According to r²SCAN, Ag2 Br4 Cs1 Li1 (space group I222, #23) has a mean electron effective mass of 0.51 electron masses. According to vdW-DF3-opt1, the (010) surface of TiMo11 (space group Cmmm) (19.9 Å film) has a work function of 4.81 eV. At the r²SCAN level, a Co_Ni center in Ni2 Pt7 (space group P-31m, #162) (substituted fraction x = 1/6) shows a lattice constant a of 4.758 Å, a lattice constant c of 6.686 Å, a mean distance from the doped site to its 12 nearest neighbours of 2.704 Å and a change in volume per atom of 0.047 %. According to BLYP, the (010) surface plane of In1 O6 Re1 Sr2 (space group P21/c, #14) (11.5 Å thick) has an electron affinity of 3.26 eV. At the HSE06 level, the (100) surface plane of Cl3 Cr1 Rb1 (space group C2/c, #15) (12.0 Å thick) (remark: not the ground state) shows a mean distance to the nearest neighbour of 2.582 Å, a distance between the film's outermost nuclei of 10.24 Å and a shortest distance between two atoms of 2.379 Å. At the LDA level, Br6 Cd1 Mn2 (space group C2/m, #12) shows a net magnetic moment of 1.11 μB per atom. At the r²SCAN level, a Sn_Nb center (12-fold site) in Nb5 Te4 (space group I4/m, #87) (substituted fraction x = 1/15) shows a lattice constant c of 3.796 Å, a mean distance from the doped site to its 12 nearest neighbours of 2.973 Å and a change in volume per atom of 4.710 %. At the PBEsol level, a (10-10) film of SrMgGa4 (about 12 Å thick (on the ordered crystal's own axes)) shows a work function of 4.16 eV. At the r²SCAN level, Ba3Rh3CuIr2Sn6 (space group F222) shows a formation energy of -0.54 eV per atom. At the r²SCAN level, the (001) surface of Mg6Pd5Sn (space group Immm) (13.3 Å film) (remark: doubtful) shows a density of states within about 0.2 eV of the Fermi level of 0.347 states/eV per atom. According to PET-OMAD-S (machine-learned potential), Al4 Ga3 In1 N6 P2 (space group Cm, #8) has a longitudinal speed of sound in a polycrystal of 7.323 km/s, a transverse speed of sound in a polycrystal of 4.035 km/s and an elastic Debye temperature of 562.7 K. At the r2SCAN+rVV10 level, the (101) surface of K2MnCl4Br2 (space group I4/mmm) (22.6 Å film) shows a largest spin moment on one atom of 3.067 μB. According to r²SCAN, a Pb_Sn center (next to 3 Au and 1 Sb) in Au2 Sb1 Sn2 (space group Cmc21, #36) (substituted fraction x = 1/12) has a lattice constant a of 4.343 Å, a lattice constant b of 12.81 Å, a lattice constant c of 9.633 Å, a mean distance from the doped site to its 4 nearest neighbours of 2.918 Å and a change in volume per atom of 0.345 %. At the WC level, Sc3SnCN (space group P-3m1) shows a density of states within about 0.4 eV of the Fermi level of 0.351 states/eV per atom. According to PET-OMat-S (machine-learned potential), Co2 Ni1 Rh1 Ru1 (space group Cm, #8) has a bulk modulus of 167 GPa. According to rev-vdW-DF2, the (010) surface plane of Ag1 Rh2 Zn3 (space group Cmmm, #65) (6.3 Å thick) has a density of states within about 0.2 eV of the Fermi level of 0.351 states/eV per atom.